Simulation summary

Na$_4$Se$_3$S in #156
functional: SOGGA11-X
energy of mixing from NaSe and NaS in the P63/mmc structure: 7.840 meV/atom